## Nb6AlSn in Pm-3
r2SCAN meta-GGA results
density of states within about 0.4 eV of the Fermi level: 1.115 states/eV per atom
highest zone-centre vibration of the computed cell: 278.1 cm⁻¹

## Hf2Zr2CN3 in R3m
r2SCAN+rVV10 results
density of states within about 0.4 eV of the Fermi level: 0.275 states/eV per atom

## dihafnium sulfide (Hf2S) in P63/mmc, P_S defect, 1 in 8
DFT (PBE) results
density of states within about 0.4 eV of the Fermi level: 0.369 states/eV per atom

## LiTlGe in P63mc, Sn_Tl defect, 25% Sn
SCAN results
density of states within about 0.4 eV of the Fermi level: 0.269 states/eV per atom

## NbMoSSe3 in P3m1
optB88-vdW results
density of states within about 0.4 eV of the Fermi level: 0.419 states/eV per atom

## Ti4Cu2O in F-43m
PW91 results
density of states within about 0.4 eV of the Fermi level: 1.028 states/eV per atom

## MoW3Ge4Si4 in I4mm
r2SCAN+SOC results
density of states within about 0.4 eV of the Fermi level: 0.146 states/eV per atom

## TaW3Si3Ge in Pmm2
DFT (PBE) results
density of states within about 0.4 eV of the Fermi level: 0.588 states/eV per atom

## ThNiIn in P31m
DFT (PBEsol) results
density of states within about 0.4 eV of the Fermi level: 0.632 states/eV per atom

## WSiC2 in P3m1, B substituting for C (next to 4 Si), 1 in 16
LAK results
density of states within about 0.4 eV of the Fermi level: 0.254 states/eV per atom

## PtCu3Al6 in P3m1, neutral Al_Cu defect (site 2 of 3), 30-atom cell
optB88-vdW results
density of states within about 0.4 eV of the Fermi level: 0.277 states/eV per atom

## TaW3S8 in Pmm2, neutral V_W defect (site 2 of 3), 24-atom cell
revPBE results
density of states within about 0.4 eV of the Fermi level: 0.540 states/eV per atom